First-principles data

At the LDA+U level, Fe$_3$O$_4$ (space group Amm2) shows a density of states within about 0.4 eV of the Fermi level of 0.234 states/eV per atom and a largest spin moment on one atom of 3.918 μB. In experiments on Fe3O4 (Fd-3m), the ordered moment is 3.7 μB (powder, for Fe, 298 K, B (octahedral) site, room temperature uncertain). According to PBEsol, a Re-for-In substitution ($\mathrm{Re_{In}}$) in InBi (space group P4/nmm) (25% Re doping) has a density of states within about 0.4 eV of the Fermi level of 0.616 states/eV per atom. At the PBEsol level, a neutral As vacancy (site 2 of 3) in Y6PAs5 (space group C2/m) (36-atom cell) shows a density of states within about 0.4 eV of the Fermi level of 0.221 states/eV per atom. According to PBEsol, ZrTl$_2$Ga (space group Fmmm) has a density of states within about 0.4 eV of the Fermi level of 0.385 states/eV per atom, a shear modulus (Hill average) of 45.35 GPa, a Young's modulus (Hill average) of 115.5 GPa, a Poisson's ratio (Hill average) of 0.274, a longitudinal speed of sound in a polycrystal of 3.617 km/s and a transverse speed of sound in a polycrystal of 2.020 km/s. At the HSE06 level, IrAl$_2$ (space group P31m) shows a density of states within about 0.4 eV of the Fermi level of 0.194 states/eV per atom. At the PBEsol level, C substituting for P in CuPS (space group Pnma) (1 in 8) shows a density of states within about 0.4 eV of the Fermi level of 0.214 states/eV per atom. At the optB88-vdW level, a neutral As monovacancy ($\mathrm{V_{As}}$) (site 2 of 4) in HfZr$_2$Pd$_4$As$_4$ (space group P1) (simulation box of 33 atoms) shows a density of states within about 0.4 eV of the Fermi level of 0.352 states/eV per atom. According to LDA, a neutral Sb vacancy (4-fold site) in Sr2Ni4SnSb3 (space group P-4m2) (30-atom cell) has a density of states within about 0.4 eV of the Fermi level of 0.665 states/eV per atom. At the TM level, YNiIn$_2$ (space group Cmcm) shows a density of states within about 0.4 eV of the Fermi level of 0.465 states/eV per atom. At the TM level, a Si-for-Al substitution ($\mathrm{Si_{Al}}$) (next to 6 Cu) in TiCu$_7$Al$_5$ (space group C2) (1-in-10 replacement) shows a density of states within about 0.4 eV of the Fermi level of 0.356 states/eV per atom. According to PBEsol, a neutral Rh monovacancy ($\mathrm{V_{Rh}}$) in CaRhCu$_4$ (space group F-43m) (simulation box of 24 atoms) has a density of states within about 0.4 eV of the Fermi level of 0.409 states/eV per atom. According to rev-vdW-DF2, SrScSb (space group I4/mmm) has a density of states within about 0.4 eV of the Fermi level of 1.127 states/eV per atom. According to HSE12s, a Sn-for-Ga substitution ($\mathrm{Sn_{Ga}}$) (next to 8 Ga and 4 La) in LaScGa$_6$ (space group P4/mmm) (1-in-24 replacement) has a density of states within about 0.4 eV of the Fermi level of 0.360 states/eV per atom. At the BEEF-vdW level, Ti$_2$Nb$_4$Ni$_9$ (space group Cm) shows a density of states within about 0.4 eV of the Fermi level of 1.001 states/eV per atom. According to HSE12, Ti substituting for Rh in L12 TaRh3 (space group Pm-3m) (1 in 24) has a density of states within about 0.4 eV of the Fermi level of 0.313 states/eV per atom. According to MS-B86bl, Sc$_6$ZnSb$_2$ (space group P-62m) has a density of states within about 0.4 eV of the Fermi level of 1.186 states/eV per atom.